rev-vdW-DF2 predicts that a TiF2 adsorbate on Al-terminated Al3Ti(110) bearing 10.7 C atoms nm⁻² (periodic surface cell of 1.4 square nanometres) (remark: this method missed its lab check on clean surfaces; the surface itself rearranges; the layer rearranges into a lower form than its reference; an adsorbed state may be short-lived; the layer has a lower arrangement that the search missed; may include a further rebuilding of the surface) has an E_form (ref. Ti(s), HF(g), H2(g)) of -6.15 eV and a change in E_ads with respect to the pristine surface (positive = less strongly bound) of -2.40 eV.
DFT-r2SCAN gives an ordered alloy with tin at a site fraction x = 1/8 on the indium sublattice of InP [F-43m] (neutral In7SnP8 supercell, space group F-43m, (111)[11-2] shear, all other stress components relaxed) a shear-induced dilatation at 42% shear strain of -8.3 %, a shear-induced dilatation at 45.5% shear strain of -9.5 %, a shear-induced dilatation at 47.2% shear strain of -10.2 % and a shear-induced dilatation at 49% shear strain of -11.0 %.
ωB97M-V/SMD//B3LYP-D4 predicts that the aqueous cleavage of the Cd-S bond of Cd(OH)(H2O)2-SH (a cluster model of CdS) by HCl (3 further explicit waters, etchant at 1 mol/L, its parts already together, a path on which the metal first binds the new group) (remark: this method missed its lab check; the change with temperature is unreliable; the metal has fewer neighbors than in many solids, so may react far more easily than its film; the metal may hold too few waters; ωB97M-V's barriers on metals are below measured ones) has a maximum Gibbs energy rise from the reactants or any minimum to a later transition state at 80 °C of 58.4 kJ mol⁻¹ and a lg(k/s⁻¹) per bond from Eyring theory at 80 °C and c(preassociated etchant) = 1 mol/L of 4.2.
r2SCAN on r2SCAN+rVV10 geometries gives a free-standing (111) film of 6 cation layers cut from polar orthorhombic (Pca21) Hf0.5Zr0.5O2 (polar axis c, Hf and Zr in alternate planes, with 1 × (OH⁻ added on the positive face and H⁺ added on the negative face), doped with 1 Si for Hf per 45 Å² cell, dopants in the outermost cation layer at the polarization's positive face) (remark: the same calculation in r2SCAN+rVV10 missed its lab check) a segregation energy relative to the film center (negative = favorable) of -1.350 eV per Si.
r2SCAN+rVV10 predicts that initially bare diamond(100), with symmetric dimers (2×1), after adsorbing 4.0 HCl per nm² (1.01 nm² cell) (remark: r2SCAN+rVV10's magnetism here may be an artefact) has a pre-modification mean Bader charge of surface C that becomes bonded to 1 added Cl of -0.04 e, a Q_Bader (mean, after modification) of surface C bonded to 1 added Cl of 0.14 e, a mean C–C back-bond length before modification, for back bonds that stay intact, surface C bonded to 1 of the added Cl of 1.470 Å and a mean C–C back-bond length after modification, intact back bonds of surface C bonded to 1 added Cl of 1.561 Å.
r2SCAN ΔSCF on r2SCAN+rVV10 geometries predicts that an F atom (in ClF2; bonded to Cl, and to Zn of the surface) of reacted ClF3 (split into ClF2 (on O and Zn) and F (on Zn)) on hydroxylated wurtzite ZnO(0001) with a bridging OH density of 5.6 × 10¹⁴ cm⁻² (adsorbed at a surface density of 0.92 × 10¹⁴ per cm²) (remark: its lab check passed, but had no case like this; the slab has an unscreened polarization field; the slab's own field lowers the top's lines by roughly 0.2 eV against the substrate's; other products may be lower; less sure, as electrons probably drifted into a level that the hole pulls down) has a binding energy E_b of the fluorine 1s level with respect to the vacuum level of the surface without adsorbates (calibrated to one measured line) of 687.48 eV.
rev-vdW-DF2 predicts that HCOOH adsorbed on Ir(111) precovered with 3.9 CO per nm² (1.03 nm² cell) (remark: this method missed its lab check on clean surfaces) has an adsorbate binding energy (negative = attractive) of -0.67 eV and a change in E_ads with respect to the pristine surface (positive = less strongly bound) of 0.07 eV.
r2SCAN+rVV10//rev-vdW-DF2 gives the dissociation of adsorbed RhCl(PF3)2 into adsorbed Rh(PF3)2 and Cl on Zn-precovered Rh(111) (15.9 Zn atoms per nm²) (periodic surface cell of 1.57 square nanometres) (remark: the same calculation in rev-vdW-DF2 missed its lab check on clean surfaces' barriers; it may split as it lands; the slab's lower magnetic state isn't used) a forward barrier E_a,fwd, referenced to the adsorbed reactant of 0.07 eV.
DFT-r2SCAN gives Co in solid solution in Pd2Si [P-62m] (chemical-potential range limited by precipitation of the pure elements or by vacancies forming spontaneously, without other compounds as competing phases) (remark: this method missed its lab check; this route is in doubt) an activation energy for Pd-vacancy-mediated diffusion at equilibrium under Pd-rich conditions, referenced to the most stable site of 3.56 eV and an activation energy for Pd-vacancy-mediated diffusion at equilibrium under Si-rich conditions, referenced to the most stable site of 1.51 eV.
r2SCAN+rVV10 predicts that a surface Pd atom (bonded to 9 Pd, and to Cl of the adsorbate; level with the adsorbate-free surface's top heavy atom; one of 3 alike) beside reacted ClF3 (split into Cl (on Pd) and 3 × F (on Pd)) on bare Pd(111) (coverage 0.95 per nm²) (remark: other products may be lower) has a length of the shortest palladium–palladium bond of 2.69 Å, a longest Pd–Pd bond of 2.82 Å and a palladium–chlorine bond distance to the adsorbate of 2.40 Å.
DD-PBE0 on HSE06 geometries predicts that Si on Hf's site next to interstitial H in HfZrO4 [Pc] (polar orthorhombic phase, Hf and Zr in alternate (001) planes, charge 0, spin 1/2, about C1 symmetry, nucleus: Zr with 7 O at 2.09 to 2.31 Å, 3.3 Å from the atom with the most spin) (remark: this charge is never the stable one) has a quadrupole interaction constant eQV_zz/h for zirconium-91 of 18.8 MHz and a Voronoi spin population of the atom of 0.005 electrons.
r2SCAN+rVV10 predicts that the reaction OH* + H* → O* + H2(g) (elimination from an adsorbed fragment; the group's H leaves with the other site's H, and its O atom bonds to that site) at two neighbouring top atoms (Al-OH and Al-H) on AlN(0001) with H background coverage around the reaction site (H adatoms at 0.75 per surface atom, 1.00 nm² cell) (remark: the surface rearranged as it relaxed) has a TS distance between the two H atoms that become bonded of 0.89 Å, a d(O–Al) at the TS (bond formed) of 2.33 Å, a TS bond length of the O–H bond that is cleaved of 1.46 Å, a TS bond length of the Al–H bond that is cleaved of 1.79 Å and a minimum possible magnitude of the imaginary frequency at the saddle point of 648 cm⁻¹.
r2SCAN+rVV10//rev-vdW-DF2 predicts that CHC(O)O(ads) on Pt(111) (remark: the same calculation in rev-vdW-DF2 missed its lab check) has an E_f [CH4(g)/H2O(g)/H2(g) reference] of 3.67 eV.
RPBE gives magnesium cluster containing 3 atoms, supported on titanium(0001) (minimum-energy configuration found, non-reacted with the surface) (remark: the same calculation in r2SCAN+rVV10 missed its lab check; the slab's magnetism may be an artefact) a −E_form per atom of the adsorbed cluster, relative to isolated adatoms (positive = stable) of -0.01 eV, an E_(N−1) + E_1 − E_N (adsorbed clusters and isolated adatom) of 0.02 eV, an energy per atom relative to the bulk metal of -0.29 eV and an energy released per atom on forming the adsorbed cluster from free gas-phase atoms (positive if exothermic) of 1.63 eV.
rev-vdW-DF2 gives atomic F on the Si-terminated C49-TiSi2(021) surface (axes a < c < b, the most weakly bound atom of an adsorbed layer of 9.8 F atoms/nm² (8 per cell), with the others left on the surface, most stable site) (remark: the real surface would probably be partly covered by its own adatoms) a max. host atom displacement (combined effect of all F in the cell) of 1.18 Å and a host-lattice strain energy per cell due to all F atoms of 3.53 eV.
DFT-HSE06 predicts that Si dangling-bond defect of the Si_2O≡Si type near the interface of HfO2 on Si(001) (0.4 Å into the Si from interface 1, the upper (001) face of Si against HfO2, total charge 0, reaction: Si-H + NH3 → Si-NH2 + H2) (remark: one path at one site in one model; not checked against measurements) has a forward activation energy of 1.45 eV.
ωB97M-V//r2SCAN+rVV10 gives the ligand transfer F* + Al(C2H5)3 → C2H5* + AlF(C2H5)2, which hands C2H5 to a top Al atom (originally bonded to 4 F and 2 O) on glassy AlOF (in-plane supercell area: 1.39 nm2) (remark: r2SCAN+rVV10 missed its lab check on barriers; a higher saddle may lie on the way; a lower path may exist; a more strongly bound state lies off this path; one site of one small amorphous model; the saddle may be that of another motion; the starting site has a lower form) an overall energy barrier, desorption included (largest energy rise from any state to any later state) of 1.58 eV.
DFT-r2SCAN predicts that polar orthorhombic (Pca21) Hf0.5Zr0.5O2 with Sr on 3.12% of the cation sites and W on 3.12% of the cation sites (fully relaxed, one Hf15Zr15SrWO64 SQS, uniform switching through the tetragonal P4_2/nmc structure) (remark: not checked against measurements) has a relative energy of the reversed state (initial state = 0, dopants not redistributed) of -5.1 meV per formula unit and a spontaneous polarization P_s (half the switched charge along c) of 49.9 μC cm⁻².
r2SCAN ΔSCF predicts that an O atom (neighbours In at 2.09 Å (which has 6 O), In at 2.13 Å (6 O), In at 2.13 Å (6 O); 2.45 Å from the defect) at an O vacancy holding one H (charge -1; as H on metal; the missing O was bonded to 4 In; nearest metals In at 1.6 Å, In at 2.0 Å, In at 2.3 Å, In at 2.7 Å and In at 3.8 Å) in amorphous oxide with a metal composition of In:Ga:Zn = 4:1:1 (remark: not checked against measurements; a learned potential made the glass; it may ionize in a larger cell; metals trap two of the electrons, and in HSE06 such forms are almost never as stable as charge +1; without the cell's charged background, about 0.2 eV higher per unit of positive charge) has an O 1s BE shift vs. mean O BE of the defect-free film of -0.79 eV.
r2SCAN on HSE06 geometries gives the Y-F pair (Y_{Zr}–F_{O}) in monoclinic ZrO2 (charge -1, spin 1/2, on the O site with 3 Zr at a mean 2.09 Å, about C1 symmetry, nucleus: Zr with 7 O at 2.05 to 2.30 Å, 3.31 Å from the atom with the most spin) (remark: hardly checked against measurements for such a metal; the orbital term is left out, and may be large; the isotropic part lacks core polarization; in a test radical the isotropic part was over 25% off the all-electron value) a Zr-91 spin-dipolar hyperfine constant A_dip (A∥ = A_iso + 2A_dip) of -1.71 MHz.
DD-RSH-CAM predicts that a Mg atom occupying an In lattice site (Mg_{In}) in c-In2O3 (Wyckoff position 24d, coordinated by 6 O at an average distance of 2.19 Å) (remark: a further charge may be stable; this method missed its lab check) has a highest stable defect charge state of 2 e and a lowest thermodynamically stable charge state of -1 e.
DD-PBE0 on HSE06 geometries gives a Ca atom occupying an Al lattice site (Ca_{Al}) in alpha-Al2O3 [R-3c] (charge +2, spin 3/2, about C3 symmetry, nucleus: Al with 6 O at 1.80 to 2.04 Å, 2.0 Å from the atom with the most spin, mean of 3 alike) (remark: the ground state is unsure) a ²⁷Al quadrupolar coupling constant of 5.40 MHz and a Voronoi spin population of the atom of -0.008 electrons.
DFT-HSE06 predicts that the H-P pair (H_{i}–P_{Si}) in low quartz (SiO2) (N↑ − N↓ equivalent to 1 μB at q = +1 and 0 μB at q = 0, higher-lying local minimum at q = +1) (remark: one charge is never the lowest (negative U); such values missed their lab check) has a structural relaxation energy of the q = +1 state from the atomic positions of the q = 0 state of 2.62 eV and a structural relaxation energy of the q = 0 state from the atomic positions of the q = +1 state of 3.90 eV.
PW6B95-D3(BJ)//ωB97X-D3(BJ) gives the reactant complex of the gas-phase protolysis Ni(EtCp)2 + HCOOH → Ni(EtCp)(HCOO) + EtCpH (triplet; EtCpH: 1-ethylcyclopentadiene) (remark: not checked against measurements) a relative enthalpy ΔH at 298 K (isolated reactants taken as zero) of -25.1 kJ mol⁻¹.
r2SCAN molecular dynamics predicts that the recoil ejection of F from the surface of initially clean Cu(111) surface with F at a coverage of 9.1 × 10¹⁴ cm⁻² (fluorine at the very top of the slab, attached through 3 F–Cu bonds, recoiling perpendicularly outward, 0 K, 0.66 nm² cell) (remark: this method missed its lab check on differences between elements' cohesive energies) has a minimum recoil kinetic energy needed to escape the surface of 3.97 eV and a minimum recoil energy for ejection over the removal energy at frozen geometry of 1.05.
HSE06 on r2SCAN geometries gives a Ga atom (bonded to 5 O at 1.86 to 1.97 Å) in Ga2O3 in the amorphous phase (sample 7, generated by quenching, no defect introduced) (remark: such values missed their lab check; a learned potential made the glass) a C_Q (e²qQ/h) of ⁷¹Ga of 16.0 MHz.
DD-PBE0 on r2SCAN geometries gives one excess Mn atom in hydrogenated a-SiN at 20 at.% H (defect charge +1, E_F at mid-gap, mean over cells (lowest-energy site in each)) (remark: not checked against measurements; the glass is a bond-switching model; charge or spin leaves the guest in some cells; the guest binds to a flaw of the glass in some cells) a solution energy with a gas-phase Mn atom as reference of -1.26 eV.
PBEsol on HSE06 geometries gives an Ir atom occupying a Ti lattice site (Ir_{Ti}) in antiferrodistortive SrTiO3 (charge +1, spin 1, about C1 symmetry, nucleus: Sr with 12 O at 2.64 to 2.87 Å, 3.4 Å from the atom with the most spin) (remark: some of the distortion may be the host's own) a Voronoi spin population of the atom of 0.004 electrons.
PBEsol on r2SCAN geometries gives a Pt interstitial (Pt_{i}) in NbB2 [P6/mmm] (remark: not checked against measurements; it pushes an atom of B off its site) a Pt defect formation energy (reference: elemental bulk Pt) of 6.85 eV.
r2SCAN+rVV10 predicts that the reaction Si-H + NH3 → Si-NH2 + H2 of one molecule with one Si-H bond in silicon-rich hydrogenated amorphous silicon nitride (SiN:H) with 13% H (modelled as Si52N56H16) (at one 1.48 Å bond picked as typical, with the attacked Si bonded to H at 1.48, N at 1.75, N at 1.77 and Si at 2.41 Å, and the leaving H to 1 Si) (remark: barely checked against measurements; the glass is a bond-switching model; probably about 0.2 eV too low, to judge by coupled cluster on molecules) has a saddle-point energy (isolated molecule + pristine glass taken as zero) of 1.49 eV.
DFT-r2SCAN gives Ti on Hf's site next to interstitial N in monoclinic HfO2 [P21/c] (net spin 0 μB at charge +3 and 1 μB at charge +2, in a metastable form at charge +3) (remark: from an extrapolated curve; such barriers missed their lab check, and real ones can be far lower) a classical electron trapping barrier from configuration-coordinate potential energy curves, defect charge +3 before capture of 1.79 eV.
DFT-r2SCAN gives the H-O pair (H_{i}–O_{P}) in GaP (charge +2, Cs symmetry, local vibrational mode: the 2nd highest of 4, a bend or wag of H across its bond to O) a H→D isotope shift of the defect's harmonic vibrational frequency of -272.5 cm⁻¹, a harmonic H/D frequency ratio with the defect's H replaced by D of 1.380 and a Δω_harm (¹⁶O → ¹⁸O at the defect O) of -2.1 cm⁻¹.